Calculated properties

At the r2SCAN level, Re at the In position in In$_{2}$S$_{3}$ [R$\bar{3}$c] (site fraction 1/12) shows a substitution energy of 2.13 eV.
According to HSE12s, a two-dimensional (2D) nanosheet of Ga$_{2}$SeS [Pm] (2L) has an electron affinity of 3.65 eV.
According to r2SCAN, Ta$_{2}$WMoC$_{4}$ [P3m1] has an energy of formation of -0.26 eV/atom.
At the PBEsol level, HfTa$_{2}$MoC$_{3}$ [R3m] shows a lowest optical phonon at the zone centre (negative if imaginary) of 66.76 cm⁻¹.
According to r2SCAN, Rb$_{3}$CrH$_{6}$ [Fm$\bar{3}$m] has a mean electron mass of 0.62 m_e.
According to HSE06, a (001) thin film of Co$_{2}$Ag$_{2}$Cu (~11 Å thick, indexed on the ordered crystal's axes) has a net moment of 0.79 μB/atom.
At the HSE06 level, a neutral vacancy on the In sublattice in CaCu$_{2}$In [Pmma] (supercell size: 32 atoms) shows a density of states within about 0.4 eV of the Fermi level of 0.339 states/eV per atom.
At the HISS level, a La$_{5}$YAg$_{4}$(110) slab [P4/mmm] (10.6 Å slab) (remark: doubtful: it includes the strain energy of another functional's geometry) shows a surface energy of 0.82 J/m2.
At the HISS level, LaYPo$_{2}$ [P4/mmm] shows a theoretical band gap of 0.00 eV.
At the PBEsol level, a CeSi$_{2}$(110) slab [I4$_{1}$/amd] (8.6 Å slab) shows a work function of 3.68 eV.
At the LDA level, Tl$_{2}$SeCl$_{2}$Br$_{4}$ [I4/m] (remark: doubtful: it includes the strain energy of another functional's geometry) shows an energy of formation of -0.88 eV/atom.
According to r2SCAN, a HfTi$_{4}$N$_{5}$(110) slab [I4/mmm] (6.4 Å slab) has a work function of 2.58 eV.
At the r2SCAN level, an Y$_{2}$Sc$_{2}$CSn$_{2}$(001) slab [I4/mmm] (15.5 Å slab) shows an ionization energy of 3.22 eV.
At the PBEsol level, an Y$_{3}$C$_{2}$(11$\bar{2}$0) slab [R$\bar{3}$m] (3.6 Å slab) shows a surface energy of 1.25 J/m2.
At the PET-OMat-S (machine-learned potential) level, a neutral In vacancy in V6PtIn [Pm-3] (32-atom cell, from the pure elements) shows a defect formation energy of 2.09 eV.
According to PBEsol, a Hf$_{3}$Ir$_{2}$CuAl$_{3}$(10$\bar{1}$0) slab [P$\bar{6}$2m] (18.6 Å slab) has a work function of 4.20 eV.
According to TM, Mo at the W position in V$_{6}$WGe [Pm$\bar{3}$] (site fraction 1/4) (remark: doubtful: it includes the strain energy of another functional's geometry) has a substitution energy of 0.00 eV.
According to r2SCAN, Cl at the S position (3-fold site) in Chevrel-phase Mo$_{6}$TlS$_{8}$ (site fraction 1/16) has a lattice constant a of 9.348 Å, a lattice constant c of 11.72 Å, a mean distance from the doped site to its 3 nearest neighbours of 2.464 Å and a change in volume per atom of 0.841 %.
According to PBEsol, Br at the Te position (site 1 of 2) in Sc$_{4}$SnSbTe$_{2}$ [P2/m] (12.5% Br doping) has a density of states within about 0.4 eV of the Fermi level of 0.414 states/eV per atom.
According to HSE06, a TaNb$_{8}$(100) slab [I4/mmm] (4.9 Å slab) has a theoretical band gap of 0.00 eV.
According to SOGGA11, Ca at the Sc position in wolframite-type ScNbO$_{4}$ [P2/c] (site fraction 1/4) has a substitution energy of 3.65 eV.
At the WC level, Ca$_{8}$Zn$_{6}$CdIn [Cmmm] (remark: doubtful: it includes the strain energy of another functional's geometry) shows an energy of mixing from Ca4Zn3In and Ca4Zn3Cd in the I4/mmm structure of 0.100 meV/atom.
At the HSE06 level, K$_{4}$In$_{4}$As$_{3}$P [P1] shows an energy of formation of -0.49 eV/atom.
At the WC level, a Zr$_{6}$B$_{2}$CS$_{3}$(100) slab [C2/m] (22.5 Å slab) shows a work function of 3.46 eV.